{"compound": "LaAgIn₅", "space_group": "P4/mmm, #123", "method": "HSE06 hybrid DFT", "average DOS within approximately ±0.4 eV of the Fermi level [states/eV per atom]": 0.374}
{"compound": "Mn₄N₃", "space_group": "I4/mmm, #139", "system": "substitutional chromium impurity at the manganese site (Cr_{Mn}) (5-fold site), 1/20 substitution", "method": "HISS", "net spin magnetization integrated over the cell [Bohr magnetons]": 1.665, "maximum local spin moment [Bohr magnetons]": 3.887}
{"compound": "MoIr₄Rh₂Ga", "space_group": "P4/mmm, #123", "method": "OFR2", "average DOS within approximately ±0.4 eV of the Fermi level [states/eV per atom]": 0.638, "mixing energy relative to MoRh₆Ga and MoIr₆Ga in the P4/mmm structure [meV per atom]": -15.03}
{"compound": "Fe2Pt3Ni3", "space_group": "I4122", "system": "neutral Ni vacancy (next to 4 Fe, 4 Ni and 4 Pt), 32-atom cell", "method": "DFT (PBEsol)", "average DOS within approximately ±0.4 eV of the Fermi level [states/eV per atom]": 0.932, "spin polarisation of the electronic states near the Fermi level [%]": -49.67, "net spin magnetization integrated over the cell [Bohr magnetons]": 36.85, "maximum local spin moment [Bohr magnetons]": 3.123}